Computed values

revPBE gives V_B[0] in BaB6 (space group No. 166) (biaxial ε∥ = +3% on (111), 28 atoms/cell) (remark: doubtful) a net spin moment of the cell of 0.185 μB and a largest spin moment on one atom of 0.068 μB.